Simulation summary

amorphous Ga-Zn oxide (Ga:Zn = 2:1), Ga atom (bonded to 4 O; 3.91 Å from the defect) at an O vacancy (charge 0; the missing O was bonded to 3 Ga; nearest metals Ga at 1.3 Å, Ga at 1.8 Å, Ga at 2.9 Å, Zn at 3.4 Å and Ga at 3.5 Å) by LAK on r²SCAN geometries (remark: such values missed their lab check; a learned potential made the glass; includes a lasting rearrangement of the glass; the sign means little, as η is near 1) => ⁷¹Ga QCC (C_Q) 9.9 MHz
the reaction H2* → 2 H* on Ru(0001) precovered with 1.9 Me-amd per nm², 1.59 nm² cell, Me-amd: N,N'-dimethylacetamidinate by RPBE//rev-vdW-DF2 (remark: not checked against measurements) => reaction energy with each species adsorbed separately -1.08 eV
hafnium nitride (HfN) (space group #225), Os dissolved, element-rich limits at μ_i = μ_i(pure element) or where a vacancy formation energy reaches zero, other compounds neglected by RPBE on r²SCAN geometries (remark: the same calculation in r2SCAN missed its lab check) => equilibrium activation energy Q for diffusion via Hf vacancies in the Hf-rich limit, measured from its lowest-energy site 3.14 eV, activation energy for N-vacancy-mediated diffusion at equilibrium under Hf-rich conditions, referenced to the most stable site 2.97 eV, activation energy for Hf-vacancy-mediated diffusion at equilibrium under N-rich conditions, referenced to the most stable site 2.37 eV, equilibrium activation energy Q for diffusion via N vacancies in the N-rich limit, measured from its lowest-energy site 5.27 eV
reaction NiCp(NO)(g) + 2 SiH2I2(g) → NiSi(s) + CpH(g) + SiI4(g) + 1/2 H2(g) + 1/2 N2(g) + H2O(g) by r²SCAN+rVV10//rev-vdW-DF2 (remark: this method missed its lab check, putting depositions too far uphill) => E_elec(products) − E_elec(reactants) -3.73 eV, ΔG_rxn (200 °C, each gas at 1 bar) -4.05 eV, ΔG_rxn (300 °C, each gas at 1 bar) -4.15 eV, ΔG_rxn (400 °C, each gas at 1 bar) -4.25 eV
wurtzite AlN (space group P63mc), O on N's site next to S on N's site, charge +1, spin 1/2, about C1 symmetry, nucleus: Al with 4 N at 1.87 to 1.89 Å, 5.01 Å from the atom with the most spin by PBEsol on HSE06 geometries (remark: this charge is never the stable one) => ²⁷Al quadrupolar coupling constant 1.47 MHz, net spin within the atom's Voronoi cell 0.013 electrons
the aqueous conversion of [Sb(H3SiO4)(OH)2] (trigonal pyramidal, singlet, ligand bound by 1 O, protonated at O ×3) to [Sb(H3SiO4)(OH)2(H2O)] (seesaw, singlet, ligand bound by 1 O, protonated at O ×3), balanced by liquid water; ligand, in any protonation state: silicate by ωB97M-V/SMD//B3LYP-D4 with no outer waters (remark: not checked against measurements) => standard-state Gibbs free energy change (25 °C) 9.9 kJ/mol
In-Ga-Zn oxide (amorphous, 1:4:1 metal atomic ratio), Ga atom (bonded to 4 O; 3.57 Å from the defect) at an O vacancy holding two H (charge +2; as one H on metal and a hydroxyl; the missing O was bonded to 2 Ga and 1 Zn; nearest metals Ga at 1.8 Å, Ga at 1.9 Å, Zn at 2.6 Å, Ga at 2.9 Å and Ga at 3.7 Å) by r2SCAN meta-GGA (remark: not checked against measurements; a learned potential made the glass; without the cell's charged background, about 0.2 eV higher per unit of positive charge; with the core hole its sign may differ) => initial-state Ga 1s binding energy relative to the average for gallium in the defect-free film 0.11 eV, Ga 1s binding energy shift in the initial-state approximation, relative to the same atom without the defect 0.14 eV
loss of one H atom from adsorbed CH₃CH₂I to the Ir(111) surface, leaving CH₂CH₂I* and H*, at a fluorine precoverage of 11.6 atoms per nm², surface cell area 1.03 nm² by optB88-vdW//rev-vdW-DF2 (remark: the same calculation in rev-vdW-DF2 missed its lab check on clean surfaces' barriers) => activation barrier relative to the adsorbed reactant 1.07 eV, reverse barrier referenced to the products adsorbed separately 0.99 eV, E_TS(covered) − E_TS(clean), both relative to the gas phase -0.49 eV
gaseous HCS, name: thioformyl radical by binary-encounter-Bethe (BEB) theory on G0W0 levels//ωB97X-D3(BJ) (remark: not checked against measurements) => Maxwellian electron-impact ionization rate coefficient at T_e = 2 eV 2.4e-16 m³/s, Maxwellian electron-impact ionization rate coefficient at T_e = 3 eV 1.7e-15 m³/s, Maxwellian electron-impact ionization rate coefficient at T_e = 5 eV 9.8e-15 m³/s, Maxwellian electron-impact ionization rate coefficient at T_e = 10 eV 4.7e-14 m³/s
loss of one H atom from adsorbed (CH₃)₃CNH₂ to the Mo(110) surface, leaving (CH₃)₃CNH* and H*, at an oxygen precoverage of 10.7 atoms per nm², surface cell area 1.12 nm² by rev-vdW-DF2 (remark: this method missed its lab check on clean surfaces' barriers; the layer has a lower arrangement that the search missed; the barrier may be too high, as the path starts above the reactants' lowest state; the layer rearranges into a higher form than its reference, and a lower one may exist; any barrier to entering the layer is left out) => E_TS − E(gas-phase reactant) -0.08 eV
C dangling bond (backed by three C, a C on a Si site of the top layer) with added SH near the interface of SiO2 on the polar faces of 4H-SiC (model 4), interface 1 (SiO₂ on the silicon face, (0001), of 4H-SiC), 1.1 Å into the 4H-SiC by HSE06 hybrid DFT (remark: one site in one model; one charge is only metastable; a lower structure may be missing; its depth differs with its charge; this method missed its lab check) => (+1/0) charge transition level above the VBM of 4H-SiC -0.12 eV
Si-N hydrolysis in Si(OSiH₃)(NH₂)₂-NHSiH₃ (SiON cluster model, aqueous, H₃PO₄-assisted), extra explicit waters: 3, etchant: 1 M, mechanism: associative by ωB97M-V/SMD//B3LYP-D4 (remark: this method missed its lab check; probably overstates the barrier, as another protonated group would leave first; another of the molecules may react from a side branch more easily; ωB97M-V's Si-N barriers are far below those from measured etch rates) => gas-phase electronic energy term in the Gibbs free energy barrier ΔG‡ at 25 °C 141.3 kJ/mol, continuum solvation contribution to the Gibbs energy of activation at 25 °C -80.5 kJ/mol, ZPE correction to the activation free energy at 25 °C -1.4 kJ/mol, finite-temperature enthalpy correction to the Gibbs free energy barrier (without ZPVE) at 25 °C -4.3 kJ/mol, contribution of the entropy of activation to ΔG‡ at 25 °C (−TΔS‡) 7.3 kJ/mol
InAlP2 (space group P-4m2), Nb on In's site, in the growth that favours it most, with chemical potentials relative to the elements of -1.45 eV for Nb and 0 eV for In by r²SCAN with HSE06 band edges (remark: not checked against measurements) => formation energy in the +2 charge state with the Fermi level at the valence band maximum 1.39 eV, formation energy in the +1 charge state with the Fermi level at the valence band maximum 1.65 eV, formation energy in the 0 charge state with the Fermi level at the valence band maximum 2.60 eV, formation energy in the -1 charge state with the Fermi level at the valence band maximum 4.80 eV, formation energy with the Fermi level at midgap 2.60 eV
CH3CHOH adsorbed on Rh(111) precovered with 3.0 CH2CHCH2 per nm², 1.01 nm² cell by rev-vdW-DF2 (remark: this method missed its lab check on clean surfaces) => formation energy relative to CH₄(g), H₂O(g) and H₂(g) 1.73 eV, change in adsorbate binding energy from the clean surface (positive = weakened, negative = strengthened) 0.44 eV
ferroelectric orthorhombic HfO₂, substitutional lanthanum on the hafnium site, net magnetization 1 μB (q = 0), 0 μB (q = -1) by DD-r²SCAN + one-dimensional multiphonon theory with HSE06 coupling (remark: the same atoms are lower as another defect; from an extrapolated curve; near or past the s-wave limit, so it only shows fast capture; such values missed their lab check badly, and real capture can be far faster) => direct nonradiative multiphonon hole capture cross section at T = 300 K, initial charge state -1 3.1e-13 cm²
pristine Ni(111) surface, reaction AlMe3 → AlMe2* + Me* (dissociative adsorption), 0.83 nm² surface cell by RPBE//r²SCAN+rVV10 (remark: not checked against measurements) => energy of adsorption before reaction, with negative values for bound states -0.09 eV, E_rxn (product vs. separated reactants) -0.41 eV